Computed values

formula  symmetry  system  method  remark  result
SiO2(101) (α-cristobalite, 4.9 NH2/nm²)  -  band of the twist of CH2 bonded to C and N (3 modes per cell) at the reacting site after the step N-H* + Hf(NEtMe)4 → N-Hf(NEtMe)3* + HNEtMe, cell covering 1.6 square nanometres  PBEsol  not checked against measurements; one of several forms of this termination; the product may have lower forms  IR intensity per cell from the dynamic dipole normal to the surface 16 km/mol
amorphous InGaZnO4 (cooled at 3 K/ps)  -  O atom (bonded to 1 In, 1 Ga and 2 Zn; 2.95 Å from the defect) at an O vacancy holding one H (charge +1; as H on metal; the missing O was bonded to 1 In, 1 Ga and 2 Zn; nearest metals Zn at 1.8 Å, In at 2.2 Å, Zn at 2.3 Å, Zn at 3.0 Å and Ga at 3.1 Å)  LAK on r2SCAN geometries  such values missed their lab check; a learned potential made the glass  ¹⁷O C_Q -1.83 MHz
reaction Ru(dmbd)* → Ru* + dmbd* on Ru(0001)  -  dmbd: 2,3-dimethylbutadiene  rev-vdW-DF2  this method puts whole depositions too far uphill  reaction energy with each species adsorbed separately -0.15 eV
amorphous oxide with a metal composition of In:Ga:Zn = 1:3:6  -  Ga atom (neighbours O at 1.83, 1.85 and 1.90 Å; H at 1.57 Å; nearest metal Zn at 3.05 Å; 1.57 Å from the defect) at an O vacancy holding two H (charge +2; as one H on metal and a hydroxyl; the missing O was bonded to 1 In, 1 Ga and 1 Zn; nearest metals Ga at 2.1 Å, Zn at 2.5 Å, In at 2.7 Å, Zn at 3.3 Å and Ga at 3.5 Å)  LAK on r2SCAN geometries  such values missed their lab check; a learned potential made the glass  ⁷¹Ga quadrupole coupling C_Q (eQV_zz/h) 20.2 MHz; EFG asymmetry parameter η 0.86
baddeleyite-type HfO2  -  Gd replacing Hf (GdHf)  r2SCAN with HSE06 band edges + a polaron self-interaction correction  a charge may not be stable; such peaks were too low in GaN; this method missed its lab check on levels  PL peak position for radiative electron capture by the 0 charge state 3.93 eV
polar Pca2₁ HfO2 containing Be on 9.38% of cation sites together with compensating O-site vacancies on 4.69% of O sites  -  σ = 0, Hf29Be3O61 SQS (one configuration), monodomain, direction 1 = longest axis, direction 3 = +P defined from the fluorite structure  HSE06  not checked against measurements; the polar phase is strongly distorted; a more distorted form of the stress-free polar phase is lower  stiffness coefficient C11 306 GPa; stiffness coefficient C22 369 GPa; stiffness coefficient C33 365 GPa; stiffness coefficient C23 111 GPa; stiffness coefficient C13 93 GPa; stiffness coefficient C12 108 GPa
substitutional Ag on the Hf site in amorphous Hf41Si11N48  -  average over sites  r2SCAN  not checked against measurements; a learned potential made the glass; some hops differ from the host atom's; sites were chosen for an easy hop of the host's atom  E_b(solute–V_Hf), neighbouring pair, positive for attraction -0.44 eV
Lu–Hf pair (neutral atoms, isolated)  -  head-on approach along the lowest potential curve found, at the stated c.m. energy  scalar-relativistic LDA  not checked against measurements; lacks spin-orbit coupling, which matters here  internuclear separation at closest approach for E = 1 eV 1.927 Å; internuclear separation at closest approach for E = 3 eV 1.829 Å; internuclear separation at closest approach for E = 10 eV 1.649 Å; internuclear separation at closest approach for E = 30 eV 1.437 Å; internuclear separation at closest approach for E = 100 eV 1.185 Å
tetragonal ordered Ge0.25Si0.75  P-4m2  As replacing Si (AsSi), ordered alloy, 2g site coordinated by 2 Si and 2 Ge (mean distance 2.38 Å), elemental reservoirs  r2SCAN with HSE06 band edges  not checked against measurements  defect formation energy with E_F halfway between the VBM and CBM 0.12 eV; preferred defect charge q with the electron chemical potential at mid-gap 1 e
isolated slab with 8 metal-atom layers built from bulk ferroelectric Pca21 ZrO2 in the (011) orientation  -  polar direction c, 38 Å² surface cell with 2 F⁻ attached to the positive face and 2 O exchanged for F on the negative face  r2SCAN+rVV10  not checked against measurements; it may have no barrier to the lower form; only metastable  normalised mid-film polar displacement δ/δ_bulk along the bulk displacement direction 189 %; in-plane cation–anion polar displacement magnitude δ_∥ at the film center 0.376 Å; polar displacement of cations relative to anions at the film center, toward the positive surface 0.397 Å
gas-phase dissociative ionization e⁻ + SnEtCl → SnCl + C2H5⁺ + 2 e⁻  -  -  B2GP-PLYP-D3(BJ)//ωB97X-D3(BJ)  not checked against measurements  thermochemical threshold at 0 K 10.24 eV
amorphous Al2O3 film surface with an areal OH density of 7.2/nm²  -  reaction O-H* + SiH3Me → O-SiH2Me* + H2 (SiH3Me = methylsilane), cell footprint 1.11 nm²  r2SCAN+rVV10  one patch of a glass that a learned potential made; other bonds change too; the slab has a lower form  Si-O distance of the bond formed in the reaction, in the product geometry 1.67 Å
low-k organosilicate glass (SiCOH) with a 1:3 CH3:Si ratio (Si30C10O55H30 supercell)  -  reaction Si-O + HF → Si-F + H-O of one molecule with one Si-O bond, in the product state after cleavage of one typical Si–O bond (length 1.61 Å, Si–O–Si angle 132°, Si center bound to 4 O, departing O to 2 Si)  r2SCAN+rVV10  the glass is a bond-switching model  Bader atomic charge Q of the attacked silicon centre 3.27 e; AIM charge on the departing oxygen atom -1.48 e; Bader charge on the F atom of the molecule -0.85 e; Bader charge of the transferred hydrogen 0.67 e
ML GeS (structure type: SnS)  -  biaxial strain: -2%, starting geometry for relaxation: polar  r2SCAN  not checked against measurements  valence-band maximum (VBM) vs. vacuum above the slab -5.303 eV; conduction band edge E_c relative to the vacuum level on the upper side -3.432 eV
polar orthorhombic (space group No. 29, Pca2_1) ZrO2 containing V on 12.5% of cation sites and compensating cation-site vacancies on 3.12% of cation sites  -  zero stress, one Zr27V4O64 SQS supercell, coherent switching, oxygen moving across the cation planes, Pbcm pathway  PBEsol  the same calculation in r2SCAN+rVV10 missed its lab check; real films switch at far lower fields  E_c (intrinsic, max. path slope, forward) 18.9 MV/cm; E_c (intrinsic, max. path slope, backward) 27.0 MV/cm
Cl2 on Ir(111) with one fcc-hollow O per four surface Ir atoms in a (2×2) arrangement  -  coverage 0.98 per nm², reacted: split into 2 × Cl (on Ir), 1 Cl-Cl bond opened  RPBE  not checked against measurements; other products may be lower  reactive adsorption energy from the gas (negative if exothermic) -2.03 eV